Computed values

trigonal In₃CuPd₂La₃ (P31m), neutral point defect Cu_In, 27-atom cell / r2SCAN meta-GGA / mean outward NN displacement Δr around the defect -0.035 angstrom / maximum change in position of a host atom 0.086 angstrom
tetragonal Sn₄Cu₃AgCa₂ (P4̄m2), neutral point defect Vac_Ca, 30-atom cell / r2SCAN meta-GGA / mean outward NN displacement Δr around the defect -0.004 angstrom / maximum change in position of a host atom 0.132 angstrom
tetragonal Nb₄Ta₃Zr (P4/mmm), neutral point defect Vac_Ta (site 2 of 3), 32-atom cell / r2SCAN meta-GGA / mean outward NN displacement Δr around the defect -0.179 angstrom / maximum change in position of a host atom 0.241 angstrom
In5NP4 (I-4), neutral N-on-P antisite, 30-atom cell / r2SCAN meta-GGA / mean outward NN displacement Δr around the defect -0.293 angstrom / maximum change in position of a host atom 0.314 angstrom
orthorhombic Cu₂PdLa₅ (Fmmm), neutral point defect La_Cu, 32-atom cell / r2SCAN meta-GGA (remark: doubtful: the result may have an error that comes from the set-up or the analysis) / mean outward NN displacement Δr around the defect 0.300 angstrom
Na2ThF6 (P321), neutral F vacancy (12-fold site), 27-atom cell / r2SCAN meta-GGA / mean outward NN displacement Δr around the defect -0.038 angstrom / maximum change in position of a host atom 0.174 angstrom
tetragonal Ga₄InPt₃Ca₂ (P4̄m2), neutral point defect Pt_Ga (site 1 of 3), 30-atom cell / r2SCAN meta-GGA / mean outward NN displacement Δr around the defect 0.121 angstrom / maximum change in position of a host atom 0.146 angstrom
Zr2TiMoC4 (C2/m), neutral C vacancy (next to 1 Mo, 2 Ti and 3 Zr), 32-atom cell / r2SCAN meta-GGA / mean outward NN displacement Δr around the defect 0.115 angstrom / maximum change in position of a host atom 0.176 angstrom
rhombohedral LaHCl₂ (R3m), neutral point defect Vac_H, 28-atom cell / r2SCAN+D3(BJ) / mean outward NN displacement Δr around the defect 0.017 angstrom / maximum change in position of a host atom 0.041 angstrom
MgCdZn6S8 (P-42m), neutral Zn vacancy (site 2 of 3), 32-atom cell / r2SCAN meta-GGA / mean outward NN displacement Δr around the defect 0.034 angstrom / maximum change in position of a host atom 0.108 angstrom
trigonal CaMg₂PBi (P3m1), neutral point defect Mg_Ca, 45-atom cell / r2SCAN meta-GGA / mean outward NN displacement Δr around the defect -0.038 angstrom / maximum change in position of a host atom 0.080 angstrom
Ti6CuGa2 (P-62m), neutral Ti vacancy (12-fold site), 27-atom cell / r2SCAN meta-GGA / mean outward NN displacement Δr around the defect -0.050 angstrom / maximum change in position of a host atom 0.332 angstrom
cubic CrInCs₂I₆ (Fm3̄m), neutral point defect Vac_In, 40-atom cell / r2SCAN meta-GGA (remark: not the ground state) / mean outward NN displacement Δr around the defect 0.033 angstrom / maximum change in position of a host atom 0.175 angstrom
In3Ga4As7 (R3), neutral As-on-In antisite, 28-atom cell / r2SCAN meta-GGA / mean outward NN displacement Δr around the defect -0.001 angstrom / maximum change in position of a host atom 0.045 angstrom
tetragonal ordered Hf₀.₅Zr₀.₅Zn (P4/mmm), neutral point defect Zn_Hf, 32-atom cell / r2SCAN meta-GGA / mean outward NN displacement Δr around the defect -0.080 angstrom / maximum change in position of a host atom 0.080 angstrom
tetragonal Zn₂RuY (I4/mmm), neutral point defect Y_Zn, 32-atom cell / r2SCAN meta-GGA / mean outward NN displacement Δr around the defect 0.080 angstrom / maximum change in position of a host atom 0.132 angstrom
tetragonal Cd₂RaP₂ (I4/mmm), neutral point defect Vac_P, 25-atom cell / r2SCAN meta-GGA / mean outward NN displacement Δr around the defect -0.174 angstrom / maximum change in position of a host atom 0.179 angstrom
InGa7P8 (Amm2), neutral In-on-Ga antisite (site 4 of 4), 32-atom cell / r2SCAN meta-GGA / mean outward NN displacement Δr around the defect 0.129 angstrom / maximum change in position of a host atom 0.130 angstrom
rhombohedral Zn₅S₂SeTe₂ (R3m), neutral point defect Vac_S (site 2 of 2), 40-atom cell / r2SCAN meta-GGA / mean outward NN displacement Δr around the defect -0.162 angstrom / maximum change in position of a host atom 0.861 angstrom
monoclinic InSc₅YN₇ (Cm), neutral point defect Vac_N (site 6 of 7), 28-atom cell / r2SCAN meta-GGA / mean outward NN displacement Δr around the defect 0.045 angstrom / maximum change in position of a host atom 0.132 angstrom
NbMoS2Se2 (Pm), neutral S vacancy (site 1 of 4), 24-atom cell / r2SCAN+rVV10 / mean outward NN displacement Δr around the defect 0.002 angstrom / maximum change in position of a host atom 0.088 angstrom
monoclinic NiIr₂La₂ (C2/m), neutral point defect Vac_Ir, 30-atom cell / r2SCAN meta-GGA / mean outward NN displacement Δr around the defect -0.004 angstrom / maximum change in position of a host atom 0.103 angstrom
monoclinic Al₃Ga₃As₂Sb₄ (Pm), neutral point defect Vac_Al (site 3 of 3), 24-atom cell / r2SCAN meta-GGA / mean outward NN displacement Δr around the defect -0.194 angstrom / maximum change in position of a host atom 0.279 angstrom
tetragonal BeNa₂GeSe₄ (I4̄), neutral point defect Se_Na (site 2 of 2), 32-atom cell / r2SCAN meta-GGA / mean outward NN displacement Δr around the defect -0.173 angstrom / maximum change in position of a host atom 0.200 angstrom